Computed values

Sc₆ZnTe₂ (space group P6̄2m, No. 189), (101̄0) face, 6.7 Å thick film / HSE / DOS within ~0.2 eV of EF: 0.807 states/eV per atom
ZrTaSn₂Se₈ (space group P2/m, No. 10), neutral Zr self-interstitial, simulation box of 36 atoms / optB88-vdW / DOS within ~0.4 eV of EF: 0.327 states/eV per atom
Ge₉C (space group Cm, No. 8), (010) face, 7.7 Å thick film / r²SCAN / mean NN distance: 2.247 angstrom / slab thickness between the outermost nuclei: 6.875 angstrom / minimum interatomic distance: 1.882 angstrom
Ta₂AlC (space group R3m, No. 160), (112̄0) face, 7.7 Å thick film / SevenNet-l3i5 (machine-learned potential) / surface energy per unit area: 2.25 J/m²